Calculations on the gas-phase dissociative ionization e⁻ + InMe2(NHtBu) → InMe2⁺ + NHtBu + 2 e⁻ with PBE0-D3(BJ)//ωB97X-D3(BJ) (remark: not checked against measurements) yield a thermochemical threshold energy at 0 K of 8.67 eV.

With PBEsol on HSE06 geometries, we obtain for Al at the Zr position (AlZr) in monoclinic ZrO2 [P21/c] (charge 0, spin 1/2, about C1 symmetry, nucleus: Zr with 7 O at 2.04 to 2.30 Å, 4.77 Å from the atom with the most spin) (remark: a lower, rearranged state exists; the isotropic part is numerically unsure by about 3 MHz; the isotropic part lacks core polarization) an isotropic ⁹¹Zr hyperfine coupling a of 0.99 MHz.